First-principles data

compound  space group  case  theory  remark  result
PbFe4As10O22  P-1  -  r²SCAN+rVV10  not the ground state  distance from lead to the furthest atom in its first coordination sphere 2.908 Å
Pb<sub>2</sub>BiTaO<sub>6</sub>  C2/m  -2% (100) biaxial strain  GGA-PBEsol  -  distance from lead to the furthest atom in its first coordination sphere 2.583 Å; lattice strain perpendicular to the (100) planes 1.601 %
Pb<sub>3</sub>ZnSSe<sub>3</sub>  Amm2  under 1 GPa  HSE06  -  distance from lead to the furthest atom in its first coordination sphere 3.286 Å; volume change -3.061 %
Ag<sub>2</sub>HgPbS<sub>2</sub>Te<sub>2</sub>  C2  uniaxially strained by +2% along [010]  r²SCAN  -  distance from lead to the furthest atom in its first coordination sphere 2.901 Å; mean transverse strain ε<sub>trans</sub> -0.835 %
PbGe<sub>3</sub>O<sub>8</sub>  C2/m  uniaxially strained by +1.6% along [010]  r²SCAN  -  distance from lead to the furthest atom in its first coordination sphere 2.133 Å; mean transverse strain ε<sub>trans</sub> -0.581 %
Pb<sub>3</sub>SnS<sub>2</sub>Se<sub>2</sub>  Pmm2  uniaxially strained by +1% along [100]  HSE06  -  distance from lead to the furthest atom in its first coordination sphere 3.183 Å
massicot (PbO)  -  uniaxially strained by +0.8% along [001]  HSE06+D3  -  distance from lead to the furthest atom in its first coordination sphere 2.476 Å; mean transverse strain ε<sub>trans</sub> -0.260 %
Nb<sub>5</sub>Pb  Cmmm  -0.5% (010) biaxial strain  r²SCAN  -  distance from lead to the furthest atom in its first coordination sphere 3.480 Å; lattice strain perpendicular to the (010) planes 0.482 %
scrutinyite (PbO<sub>2</sub>)  -  uniaxially strained by -2.4% along [100]  r²SCAN  -  distance from lead to the furthest atom in its first coordination sphere 2.229 Å; mean transverse strain ε<sub>trans</sub> 1.123 %
Pb6S2SeTe3  Pmmm  +1.5% biaxial strain in the (001) plane  HSE06  -  distance from lead to the furthest atom in its first coordination sphere 3.222 Å; lattice strain perpendicular to the (001) planes -0.979 %
Pb<sub>2</sub>ZnS<sub>2</sub>Se  Cmc2<sub>1</sub>  -  r²SCAN  -  distance from lead to the furthest atom in its first coordination sphere 3.525 Å
Pb<sub>2</sub>SnS<sub>3</sub>  Pmmn  +0.5% (001) biaxial strain  HSE06  -  distance from lead to the furthest atom in its first coordination sphere 3.344 Å; lattice strain perpendicular to the (001) planes -0.073 %